Simulation summary

We ran DFT-HSE06 on B hopping along Si⁰-Si³⁺-O at a Si(110)/SiO2 interface, model E (entry 1: Si-Si 2.34 Å, Si-O-Si 115°) at -3.0% strain with charge +1 and found that its energy change ΔE of the diffusion jump is -0.543 eV and its migration barrier E_m is 1.24 eV.